Simulation summary

Crystal; Space group; Functional; Magnetic moment per atom [μ_B/atom]
Na2TiO3; Cmc21; PBEsol; 0.0